Calculated properties

At the r2SCAN level, the (112) facet of YCuSb2 (#129) (remark: on (112), C next to Y, H to Cu and Y) shows a r2SCAN CH4* dissociation barrier of 1.85 eV, a kinetic barrier to dissociative adsorption of CH4 gas with the r2SCAN meta-GGA of 1.613 eV and a r2SCAN transition-state energy for CH4 dissociation of 1.61 eV.

At the r2SCAN level, the (100) facet of InAsS (#11) (remark: on (100), C next to In, H to S) shows a r2SCAN CH4* dissociation barrier of 2.43 eV, a kinetic barrier to dissociative adsorption of CH4 gas with the r2SCAN meta-GGA of 2.374 eV, a CH4 dissociated-state energy with the fragments next to each other (r2SCAN meta-GGA) of 2.03 eV and a r2SCAN transition-state energy for CH4 dissociation of 2.37 eV.

According to r2SCAN, the (210) surface of NbPdSi (Pnma) (remark: on (210), next to Nb) has a r2SCAN CH4* dissociation barrier of 0.98 eV, a kinetic barrier to dissociative adsorption of CH4 gas with the r2SCAN meta-GGA of 0.726 eV and a r2SCAN transition-state energy for CH4 dissociation of 0.73 eV.

At the r2SCAN level, the (10-12) facet of SrAgP (#194) (remark: on (10−12), C next to Sr, H to P and Sr) shows a r2SCAN CH4* dissociation barrier of 1.43 eV, a kinetic barrier to dissociative adsorption of CH4 gas with the r2SCAN meta-GGA of 1.263 eV and a r2SCAN transition-state energy for CH4 dissociation of 1.26 eV.

At the r2SCAN level, the (010) surface of Sr3Zn3Al2 (Cmcm) (remark: on (010), C next to Sr, H to Al and Sr) shows a r2SCAN CH4* dissociation barrier of 1.35 eV, a kinetic barrier to dissociative adsorption of CH4 gas with the r2SCAN meta-GGA of 1.203 eV, a CH4 dissociated-state energy with the fragments next to each other (r2SCAN meta-GGA) of 0.67 eV and a r2SCAN transition-state energy for CH4 dissociation of 1.20 eV.

According to r2SCAN, the (100) facet of SmNi4Sn2 (#140) (remark: on (100), C next to Sm, H to Ni and Sm) has a r2SCAN CH4* dissociation barrier of 0.88 eV, a kinetic barrier to dissociative adsorption of CH4 gas with the r2SCAN meta-GGA of 0.662 eV and a r2SCAN transition-state energy for CH4 dissociation of 0.66 eV.

According to r2SCAN, the (10-11) surface of Nb3Mo3Al2 (R32) (remark: on (10−11), next to Nb) has a r2SCAN CH4* dissociation barrier of 0.51 eV, a kinetic barrier to dissociative adsorption of CH4 gas with the r2SCAN meta-GGA of 0.224 eV and a r2SCAN transition-state energy for CH4 dissociation of 0.22 eV.

At the r2SCAN level, the (010) facet of NdTh2N3 (#70) (remark: on (010), C next to Nd and Th, H to N, Nd and Th) shows a r2SCAN CH4* dissociation barrier of 0.95 eV, a kinetic barrier to dissociative adsorption of CH4 gas with the r2SCAN meta-GGA of 0.828 eV and a r2SCAN transition-state energy for CH4 dissociation of 0.83 eV.

At the r2SCAN level, the (210) facet of NbPtGe (#62) (remark: on (210), C next to Nb, H to Nb and Pt) shows a r2SCAN CH4* dissociation barrier of 1.02 eV, a kinetic barrier to dissociative adsorption of CH4 gas with the r2SCAN meta-GGA of 0.782 eV and a r2SCAN transition-state energy for CH4 dissociation of 0.78 eV.

According to r2SCAN, the (001) facet of ZrFe2Si2 (#139) (remark: on the Zr side of (001), next to Zr) has a r2SCAN CH4* dissociation barrier of 1.07 eV, a kinetic barrier to dissociative adsorption of CH4 gas with the r2SCAN meta-GGA of 0.87 eV, a CH4 dissociated-state energy with the fragments next to each other (r2SCAN meta-GGA) of -0.01 eV and a r2SCAN transition-state energy for CH4 dissociation of 0.87 eV.

According to r2SCAN, the (131) facet of ErNiSi3 (#65) (remark: on (131), next to Ni) has a r2SCAN CH4* dissociation barrier of 1.12 eV, a kinetic barrier to dissociative adsorption of CH4 gas with the r2SCAN meta-GGA of 0.901 eV and a r2SCAN transition-state energy for CH4 dissociation of 0.90 eV.

At the r2SCAN level, the (114) facet of HfMn2Ga5 (#139) (remark: on (114), next to Mn) shows a r2SCAN CH4* dissociation barrier of 1.32 eV, a kinetic barrier to dissociative adsorption of CH4 gas with the r2SCAN meta-GGA of 1.23 eV and a r2SCAN transition-state energy for CH4 dissociation of 1.23 eV.

At the r2SCAN level, the (010) facet of Ga2Te3 (#9) (remark: on (010), C next to Ga, H to Ga and Te) shows a r2SCAN CH4* dissociation barrier of 1.71 eV, a kinetic barrier to dissociative adsorption of CH4 gas with the r2SCAN meta-GGA of 1.611 eV and a r2SCAN transition-state energy for CH4 dissociation of 1.61 eV.

According to r2SCAN, the (10-12) facet of Cs6K3AlSb4 (#194) (remark: on (10−12), C next to Cs, H to Cs and Sb) has a r2SCAN CH4* dissociation barrier of 1.51 eV, a kinetic barrier to dissociative adsorption of CH4 gas with the r2SCAN meta-GGA of 1.431 eV and a r2SCAN transition-state energy for CH4 dissociation of 1.43 eV.

At the r2SCAN level, the (001) surface of La3PdCu3 (Imm2) (remark: on the second side of (001), C next to La, H to Cu and La) shows a r2SCAN CH4* dissociation barrier of 0.88 eV, a kinetic barrier to dissociative adsorption of CH4 gas with the r2SCAN meta-GGA of 0.74 eV, a CH4 dissociated-state energy with the fragments next to each other (r2SCAN meta-GGA) of -0.44 eV and a r2SCAN transition-state energy for CH4 dissociation of 0.74 eV.

According to r2SCAN, the (100) facet of SrCu4Sn2 (#140) (remark: on (100), C next to Sr, H to Cu and Sr) has a r2SCAN CH4* dissociation barrier of 1.82 eV, a kinetic barrier to dissociative adsorption of CH4 gas with the r2SCAN meta-GGA of 1.623 eV and a r2SCAN transition-state energy for CH4 dissociation of 1.62 eV.

At the r2SCAN level, the (001) facet of Na5GaGe2 (#11) (remark: on (001), C next to Na, H to Ge and Na) shows a r2SCAN CH4* dissociation barrier of 1.67 eV, a kinetic barrier to dissociative adsorption of CH4 gas with the r2SCAN meta-GGA of 1.577 eV and a r2SCAN transition-state energy for CH4 dissociation of 1.58 eV.

At the r2SCAN level, the (100) facet of Sc3SnB (#221) (remark: on the Sc2B side of (100), C next to Sc, H to B and Sc) shows a r2SCAN CH4* dissociation barrier of 0.47 eV, a kinetic barrier to dissociative adsorption of CH4 gas with the r2SCAN meta-GGA of 0.401 eV, a CH4 dissociated-state energy with the fragments next to each other (r2SCAN meta-GGA) of -1.22 eV and a r2SCAN transition-state energy for CH4 dissociation of 0.40 eV.

According to r2SCAN, the (210) facet of Y2Au (#62) (remark: on (210), C next to Y, H to Au and Y) has a r2SCAN CH4* dissociation barrier of 0.85 eV, a kinetic barrier to dissociative adsorption of CH4 gas with the r2SCAN meta-GGA of 0.572 eV, a CH4 dissociated-state energy with the fragments next to each other (r2SCAN meta-GGA) of -0.68 eV and a r2SCAN transition-state energy for CH4 dissociation of 0.57 eV.

At the r2SCAN level, the (010) facet of Ti5V (#38) (remark: on (010), next to Ti) shows a r2SCAN CH4* dissociation barrier of 0.61 eV, a kinetic barrier to dissociative adsorption of CH4 gas with the r2SCAN meta-GGA of 0.52 eV and a r2SCAN transition-state energy for CH4 dissociation of 0.52 eV.

At the r2SCAN level, the (301) facet of FePd8 (#139) (remark: on (301), next to Pd) shows a r2SCAN CH4* dissociation barrier of 0.88 eV, a kinetic barrier to dissociative adsorption of CH4 gas with the r2SCAN meta-GGA of 0.766 eV, a CH4 dissociated-state energy with the fragments next to each other (r2SCAN meta-GGA) of 0.37 eV and a r2SCAN transition-state energy for CH4 dissociation of 0.77 eV.

At the r2SCAN level, the (110) facet of chalcopyrite CdSnAs2 (remark: on (110), C next to Sn, H to As and Sn) shows a r2SCAN CH4* dissociation barrier of 1.96 eV, a kinetic barrier to dissociative adsorption of CH4 gas with the r2SCAN meta-GGA of 1.868 eV and a r2SCAN transition-state energy for CH4 dissociation of 1.87 eV.

At the r2SCAN level, the (001) surface of Sr2AlO4 (I4/mmm) (remark: on (001), nearest to O) shows a r2SCAN CH4* dissociation barrier of 0.50 eV, a kinetic barrier to dissociative adsorption of CH4 gas with the r2SCAN meta-GGA of 0.378 eV and a r2SCAN transition-state energy for CH4 dissociation of 0.38 eV.

At the r2SCAN level, the (110) surface of Heusler ScPd2Al (Fm-3m) (remark: on (110), C next to Sc, H to Pd and Sc) shows a r2SCAN CH4* dissociation barrier of 1.19 eV, a kinetic barrier to dissociative adsorption of CH4 gas with the r2SCAN meta-GGA of 0.925 eV and a r2SCAN transition-state energy for CH4 dissociation of 0.92 eV.